Simulation summary

Rb2SrOsO6 (Fm-3m, cubic), at the lattice parameters of K2SrOsO6
functional: DD-RSH-CAM
calculated band gap Eg: 2.86 eV